Simulation summary

Task: estimate the r2SCAN+rVV10 result for a statistically disordered mixed crystal of ZnSnxGe1−xAs2 (x = 0.75) (I-42d).
Answer: average volume per atom 24 Å³/atom

Q: What does DFT-r2SCAN give for YRuO3 (Pnma)?
A: The average volume per atom is 11 Å³/atom.